First-principles data

[B3LYP-D4/C-PCM with no outer waters] [Sc(C2H5O7P2)(OH)(H2O)3]⁻(aq), distorted octahedral, singlet, ligand bound by 2 phosphoryl O, protonated at alcohol O and phosphoryl O; ligand, in any protonation state: 1-hydroxyethane-1,1-diphosphonate: r(O–H) for the most positive H = 0.970 angstrom, zero-point energy correction = 476.0 kJ mol⁻¹, CN_Sc = 6
[r2SCAN + Landauer transport] Al at the Σ17 (410)[001] symmetric tilt grain boundary in fcc Cu, substituting for Cu, 3.79 solute atoms per nm² (remark: this method missed its lab check on pure metals' clean boundaries; may not be converged): Δγ_GB (specific resistance change from the clean GB) = 0.040 fΩ m², resistance-area product = 0.169 fΩ m², average reflection probability R = 16.1 %, specific Landauer conductance (per unit area) = 0.9527 ×10¹⁵ S/m²
[HSE06 ΔSCF on r2SCAN+rVV10 geometries] a-SiO2 with OH coverage of 4.1 nm⁻², I atom (in H2ISi; bonded to Si; accepting an H bond from O) of the adsorbed product of the step O-H* + SiH2I2 → O-SiH2I* + HI, coverage 0.69 per nm² (remark: its lab check passed, but had no case like this; one small patch, and a learned potential made the glass; the surface is metastable, as it has a lower form; the product may have lower forms): I 3d5/2 core ionization energy (relative to the vacuum level of the surface with no adsorbate, calibrated using one experimental peak) = 626.35 eV
[PBEsol] the MnP-type NiSi(010) / hcp Ti(0001) junction, listed from the bottom up, matched at 1:4 surface cells, strained by up to 2.7%, each crystal's close-packed rows turned from the last one's by 13° (remark: the same calculation in r2SCAN missed its lab check; an idealized interface; a lower structure may exist): work of adhesion (W_adh) between the lower NiSi slab and the upper titanium slab = 4.61 J/m^2
[r2SCAN with semicore states] amorphous multicomponent oxide with In, Ga and Zn cations in a mole ratio of 5:1:3, In atom (bonded to 5 O at 2.10 to 2.17 Å), defect-free, quenched sample 4 (remark: such values missed their lab check, which had only other elements; a learned potential made the glass): quadrupole coupling constant C_Q of ¹¹⁵In = 262 MHz
[r2SCAN ΔSCF on r2SCAN+rVV10 geometries] bare RuAl(110) surface, C atom (bonded to 2 O, and to Ru of the surface) of intact adsorbed CO2, coverage 1.00 per nm² (remark: its lab check passed, but had no case like this): BE(C 1s) relative to the Fermi edge with single-line experimental calibration = 286.98 eV
[r2SCAN+rVV10//rev-vdW-DF2] SiBr2N(CH3)2* → N(CH3)2* + SiBr2* on Si-terminated TaSi2(10-12) (remark: the same calculation in rev-vdW-DF2 missed its lab check): reaction barrier measured from the adsorbed reactant = 0.85 eV
[r2SCAN+rVV10] AlMe2Cl adsorbed on Si(100)-(2×1), with one NH2 and one H on each dimer, and every NH2 on the same side of the row, coverage 0.85 per nm², intact: shortest bond from adsorbate Al to surface N = 2.01 angstrom, smallest H-acceptor separation among surface-donated N-H···Cl hydrogen bonds = 2.43 angstrom, largest-magnitude change in Al-Cl bond length on adsorption (signed) = 0.079 angstrom, largest-magnitude change in Al-C bond length on adsorption (signed) = 0.025 angstrom
[CCSD(T)//PBE0-D3(BJ)] gas-phase reaction Zr(OMe)4 → ZrH(OMe)3 + HCHO (remark: not checked against measurements): 298 K reaction enthalpy = 249.3 kJ mol⁻¹
[PBEsol on r2SCAN geometries] TiN(001)/m-HfO2(010)/TiN(001) stack with 7.5 extra O atoms per nm², mean line of the regular Ti atoms inside the electrode in a stack (remark: one small model of the interface): SD of the initial-state Ti 2p CLS over atomic sites = 0.04 eV
[PBE0-D3(BJ)//ωB97X-D3(BJ)] the gas-phase dissociative ionization e⁻ + GeMe2(vinyl) → GeMe2⁺ + C2H3 + 2 e⁻ (remark: not checked against measurements): thermodynamic threshold (T = 0 K) = 10.25 eV
[PBE0-D3(BJ)/SMD//B3LYP-D4 with 12 explicit outer waters] aqueous equilibrium [B(OH)4]⁻ + C4H6O6 ⇌ [B(C4H4O6)(OH)2]⁻ + 2 H2O, ligand, in any protonation state: L-tartrate (remark: not checked against measurements, and ωB97M-V/SMD's mean absolute error on binding constants is 1.8 log units): logarithmic equilibrium constant log K at 25 °C = 8.0
[r2SCAN-D4/SMD//B3LYP-D4] peracetic acid oxidation of the Si–H bond of the Si model cluster Si(SiH3)(OH)2–H in aqueous solution, 3 further explicit waters, etchant at 1 mol/L, multistep oxidation (remark: this method missed its lab check): free energy of activation ΔG_act (25 °C, max. rise from reactants or any prior minimum) = 53.3 kJ mol⁻¹, log₁₀(k_TST/s⁻¹) per bond (25 °C, [etchant] = 1 M) = 3.4
[LAK on r2SCAN geometries] melt-quenched amorphous InGaZnO4 (quench rate 270 K/ps), O atom (bonded to 2 In and 1 Ga; 2.82 Å from the defect) at an O vacancy holding one H (charge -1; as H on metal; the missing O was bonded to 2 In, 1 Ga and 1 Zn; nearest metals Ga at 1.8 Å, Zn at 1.9 Å, In at 2.3 Å, In at 3.5 Å and In at 3.6 Å) (remark: such values missed their lab check; a learned potential made the glass; metals trap two of the electrons, and in HSE06 such forms are almost never as stable as charge +1; includes a lasting rearrangement of the glass): C_Q (e²qQ/h) of ¹⁷O = 5.13 MHz
[PBEsol ΔSCF on r2SCAN+rVV10 geometries] structurally distorted (100)-oriented cubic TaN with a bare surface, Cl atom (bonded to Hf, and to Ta of the surface; one of 4 alike) of intact adsorbed HfCl4, coverage 0.65 per nm² (remark: not checked against measurements; the thin slab distorts; the surface is metastable, as it has a lower form; the slab is probably too thin, so it may be 0.4 eV off): Cl 2p3/2 XPS chemical shift referenced to Cl bonded to Hf in the free HfCl4 molecule after addition of the adsorbate-free surface's work function = -2.81 eV
[r2SCAN] beta-silicon nitride in P63/m, point defect Mg(Si), charge -2, Cs symmetry, local vibrational mode: the highest of 3, mostly of atoms other than the defect's Mg: harmonic vibrational frequency = 1215 1/cm